a wurtzite AlN(0001) capacitor with short-circuited W(110) electrodes (8 cation planes thick, bcc W strained to fit the film, abrupt single-domain model, planes counted from the interface that the polarization points away from) was studied in r²SCAN+rVV10 (remark: not checked against measurements), where its mean cation Bader charge in cation plane 1 equals 2.39 e, its mean cation Bader charge in cation plane 2 equals 2.40 e, its mean cation Bader charge in cation plane 3 equals 2.40 e, its mean cation Bader charge in cation plane 4 equals 2.40 e, its mean cation Bader charge in cation plane 5 equals 2.40 e and its mean cation Bader charge in cation plane 6 equals 2.40 e.
Within ωB97X-D3(BJ), gaseous Mo(OEt)⁺ (quintet, cation of: ethoxomolybdenum) is found to have a Hirshfeld charge on the Mo atom of 0.92 e, a Hirshfeld charge on the ethoxo ligand of 0.08 e, a Hirshfeld spin population on the Mo atom of 3.91 and a Hirshfeld spin population on the ethoxo ligand of 0.09.
N at the Σ3 (112)[1-10] symmetric tilt grain boundary in bcc Mo (one solute atom per 0.73 nm²) was studied in r²SCAN (remark: only its sign was checked against measurements), where its Rice-Wang change in the work of separation per solute atom (negative if embrittling) (solute at its most stable site on either fracture surface) equals -0.62 eV and its change in the work of separation per area (solute at its most stable site on either fracture surface) equals -0.14 J/m².
the gas-phase dissociative ionization e⁻ + GaMe2(CH2tBu) → GaMe2 + CH2tBu⁺ (rearranged) + 2 e⁻ was studied in r²SCAN-D4//ωB97X-D3(BJ) (remark: not checked against measurements), where its thermochemical threshold energy at 0 K equals 9.32 eV.